DFT results

| compound | system | theory | remark | result |
|---|---|---|---|---|
| clean Ru(0001) | reaction HfCp2Me2 → C12H15Hf* + H* (by C-H scission; HfCp2Me2 = bis(cyclopentadienyl)dimethylhafnium) at a full inhibitor layer of pyridine (bound by pyridine → pyridine*; 2.5 per nm²), less one molecule per cell,, 1.57 nm² cell | r²SCAN+rVV10 | not checked against measurements | E<sub>TS</sub> relative to the separated reactants -1.18 eV; energy barrier with respect to the adsorbed state 0.44 eV; increase in TS energy caused by the inhibitor, relative to the uninhibited surface, each at its best site 0.21 eV; ΔE, separated reactants → adsorbed products -2.14 eV |
| amorphous Si<sub>3</sub>N<sub>4</sub> surface with 4.3 NH<sub>2</sub> nm⁻² and 4.3 NH nm⁻² | reaction [C5H7O2]* + HfCl4 → Cl* + [C5H7O2]HfCl3 at a full inhibitor layer of acetylacetone (enol) (bound by Hacac + NH2* → C5H7O2* + NH3; 3.4 per nm²), 1.16 nm² cell | ωB97M-V//r²SCAN+rVV10 | not checked against measurements; its edge-sharing tetrahedra may be unusually reactive; one patch of a glass that a learned potential made; the slab has a lower form | E<sub>TS</sub> relative to the separated reactants 1.60 eV; energy barrier with respect to the adsorbed state 3.03 eV; ΔE, separated reactants → adsorbed products -1.86 eV; overall energy change of reaction from isolated reactants to isolated products -0.39 eV |
| amorphous Al<sub>2</sub>O<sub>3</sub> with 7.2 OH/nm² | reaction [C6H4N3]* + MoCl5 → Cl* + [C6H4N3]MoCl4 at a full inhibitor layer of benzotriazole (bound by benzotriazole + OH* → C6H4N3* + H2O; 3.6 per nm²), less one molecule per cell,, 1.11 nm² cell | rev-vdW-DF2//r²SCAN+rVV10 | not checked against measurements; from a constrained structure, not a true saddle; one patch of a glass that a learned potential made; the slab has a lower form; the true top may be higher | E<sub>TS</sub> relative to the separated reactants 0.17 eV; energy barrier with respect to the adsorbed state 1.52 eV |
| model SiOCH: methylated a-SiO<sub>2</sub>, 2.8 Si-CH<sub>3</sub> nm⁻², 1.4 OH nm⁻² | reaction [C7H5O2]* + Ru(tmm)(CO)3 → [C7H5O2]Ru(tmm)(CO)2* + CO (Ru(tmm)(CO)3 = tricarbonyl(trimethylenemethane)ruthenium) at a full inhibitor layer of benzoic acid (bound by PhCOOH + OH* → C7H5O2* + H2O; 0.7 per nm²), 1.45 nm² cell | r²SCAN+rVV10 | not checked against measurements; an unconfirmed saddle; one patch of a glass that a learned potential made; the slab may have a lower form | E<sub>TS</sub> relative to the separated reactants 1.35 eV; energy barrier with respect to the adsorbed state 1.95 eV |
| bare W(110) | reaction Ru(tmm)(CO)3 → Ru(tmm)(CO)2* + CO* (Ru(tmm)(CO)3 = tricarbonyl(trimethylenemethane)ruthenium) at a full inhibitor layer of pyridine (bound by pyridine → C5H4N* + ½ H2; 4.7 per nm²), less one molecule per cell,, 1.48 nm² cell | rev-vdW-DF2//r²SCAN+rVV10 | not checked against measurements; from a constrained structure, not a true saddle | E<sub>TS</sub> relative to the separated reactants 1.42 eV; energy barrier with respect to the adsorbed state 2.09 eV; increase in TS energy caused by the inhibitor, relative to the uninhibited surface, each at its best site 6.34 eV |
| amorphous HfO2 with 6.7 OH per nm² | reaction O-H* + MoO2Cl2 → O-MoO2Cl* + HCl at a full inhibitor layer of aniline (bound by aniline + OH* → C6H6N* + H2O; 4.2 per nm²), 1.19 nm² cell | optB88-vdW//r²SCAN+rVV10 | not checked against measurements; an unconfirmed saddle; one patch of a glass that a learned potential made | E<sub>TS</sub> relative to the separated reactants 0.08 eV; energy barrier with respect to the adsorbed state 0.66 eV; increase in TS energy caused by the inhibitor, relative to the uninhibited surface, each at its best site 1.05 eV |